Computed values

Crystal, Symmetry, Case, Theory, Remark, Result
AgFe4Hf, F-43m, -, LDA, -, density of states within about 0.2 eV of the Fermi level 0.969 states/eV per atom; spin polarisation near the Fermi level -3.55 %; largest spin moment on one atom 1.416 μB
Cd3SSe3Sn, I4mm, -, PBEsol, -, density of states within about 0.2 eV of the Fermi level 0.176 states/eV per atom
BaFe2O5Y, P4/mmm, -, r2SCAN, not the ground state, density of states within about 0.2 eV of the Fermi level 0.208 states/eV per atom; spin polarisation near the Fermi level -58.25 %; largest spin moment on one atom 3.745 μB
scandium monotelluride (ScTe), P6_3/mmc, +1.5% equibiaxial strain in (10-10), r2SCAN, -, "density of states within about 0.2 eV of the Fermi level 0.606 states/eV per atom; energy relative to the unstrained cell 3.659 meV/atom; mean in-plane stress, positive in tension 1.558 GPa"
CuGePd2, Fm-3m, constrained to the Pd2CuSn lattice, LDA (VWN), -, density of states within about 0.2 eV of the Fermi level 0.622 states/eV per atom; mean Fermi velocity 5.503 10⁵ m/s
Au5Pt, C2/m, -, r2SCAN, -, density of states within about 0.2 eV of the Fermi level 0.304 states/eV per atom
AlAs4In3, R-3m, constrained to the In3AlP4 lattice, r2SCAN, doubtful, density of states within about 0.2 eV of the Fermi level 0.408 states/eV per atom
Li3Mg, Pm-3m, constrained to the MgGa3 lattice, LDA, -, density of states within about 0.2 eV of the Fermi level 0.438 states/eV per atom
Cu4Si, I4/m, -1% uniaxial strain parallel to [110], HSE12, -, density of states within about 0.2 eV of the Fermi level 0.165 states/eV per atom
AgAl4Ni3, P4/mmm, -, r2SCAN, -, density of states within about 0.2 eV of the Fermi level 0.323 states/eV per atom; shear modulus (Hill average) 68.76 GPa; Young's modulus (Hill average) 180.1 GPa; elastic constant C11 201.4 GPa; elastic constant C12 134.6 GPa; elastic constant C13 136.0 GPa
palladium(II) selenide (PdSe), R-3m, -, HSE06, -, density of states within about 0.2 eV of the Fermi level 0.433 states/eV per atom; mean Fermi velocity 7.979 10⁵ m/s
C4Ta3Zr, C2/m, +1.6% uniaxial strain parallel to [100], PBEsol, -, "density of states within about 0.2 eV of the Fermi level 0.296 states/eV per atom; energy relative to the unstrained cell 3.984 meV/atom; uniaxial stress, positive in tension 7.197 GPa"
Cu6Ge, R-3m, -, PBEsol, -, density of states within about 0.2 eV of the Fermi level 0.287 states/eV per atom
La2Cu2PbSn, P-6m2, -, r2SCAN+D3(BJ), -, density of states within about 0.2 eV of the Fermi level 0.257 states/eV per atom
PbPd2Sc2, P4/mbm, +1.5% equibiaxial strain in (110), r2SCAN-L, -, density of states within about 0.2 eV of the Fermi level 0.548 states/eV per atom
Bi2Mn6Ni, P-62m, -, rev-vdW-DF2, -, density of states within about 0.2 eV of the Fermi level 0.574 states/eV per atom; largest spin moment on one atom 3.614 μB
IrSnTe4, P2/m, -, HSE06, -, density of states within about 0.2 eV of the Fermi level 0.295 states/eV per atom
Sc2SbAs, R-3m, -, rev-vdW-DF2, -, density of states within about 0.2 eV of the Fermi level 0.185 states/eV per atom; mean Fermi velocity 6.316 10⁵ m/s
PdRh2, P-3m1, -, MGGAC, -, density of states within about 0.2 eV of the Fermi level 1.558 states/eV per atom; mean Fermi velocity 3.631 10⁵ m/s
CoFe2IrSc4, R-3m, -, PBEsol, -, density of states within about 0.2 eV of the Fermi level 1.112 states/eV per atom
Cr5Fe, Cmmm, -, PBEsol, doubtful: two programs disagree under PBEsol, density of states within about 0.2 eV of the Fermi level 1.018 states/eV per atom; largest spin moment on one atom 1.376 μB
WIrCoCu, F-43m, -, MGGAC, doubtful, density of states within about 0.2 eV of the Fermi level 0.539 states/eV per atom; largest spin moment on one atom 1.469 μB
GaSc5Te4, I4/m, pressurized to 2 GPa, r2SCAN+rVV10, -, density of states within about 0.2 eV of the Fermi level 0.466 states/eV per atom
N4NbTiV2, P4/mmm, -, r2SCAN, "doubtful: a missing or small moment may come from starting with too little spin, or none", density of states within about 0.2 eV of the Fermi level 0.709 states/eV per atom
CuN2Na5, I4/mmm, +1% uniaxial strain parallel to [001], mBEEF, -, "density of states within about 0.2 eV of the Fermi level 0.311 states/eV per atom; energy relative to the unstrained cell 0.560 meV/atom; uniaxial stress, positive in tension 1.179 GPa"
AlCu8, I4/mmm, -, PBEsol, -, density of states within about 0.2 eV of the Fermi level 0.328 states/eV per atom; shear modulus (Hill average) 56.40 GPa; Young's modulus (Hill average) 151.5 GPa; elastic constant C11 264.7 GPa; elastic constant C12 78.89 GPa; elastic constant C13 141.0 GPa
Ba2Cu6In, P-3m1, -, TM, -, density of states within about 0.2 eV of the Fermi level 0.527 states/eV per atom
AlNb2Ti, P4_2/mmc, -, AM05, -, density of states within about 0.2 eV of the Fermi level 1.361 states/eV per atom
AlCu2Sr2, R-3m, +2.4% equibiaxial strain in (0001), PBEsol, -, "density of states within about 0.2 eV of the Fermi level 0.674 states/eV per atom; energy relative to the unstrained cell 11.78 meV/atom; mean in-plane stress, positive in tension 2.541 GPa"
AlMnRuZr, F-43m, "[001] axis strained by +1.6%, remaining dimensions unchanged", PBEsol, -, density of states within about 0.2 eV of the Fermi level 1.114 states/eV per atom; mean Fermi velocity 1.641 10⁵ m/s; spin polarisation near the Fermi level -90.39 %; largest spin moment on one atom 2.009 μB; magnetocrystalline anisotropy (positive for an easy axis) 0.029 meV/atom; magnetocrystalline anisotropy per volume (positive for an easy axis) 0.311 MJ/m³
AlPd4Zn3, I4/mmm, -, PBEsol, -, density of states within about 0.2 eV of the Fermi level 0.345 states/eV per atom; elastic constant C11 277.0 GPa; elastic constant C12 77.35 GPa; elastic constant C13 146.4 GPa; elastic constant C33 222.9 GPa; elastic constant C44 82.99 GPa
W2Mo2CrN5, P3m1, -1.5% uniaxial strain along [0001], r2SCAN, -, "density of states within about 0.2 eV of the Fermi level 0.641 states/eV per atom; energy relative to the unstrained cell 4.555 meV/atom; uniaxial stress, positive in tension -9.524 GPa"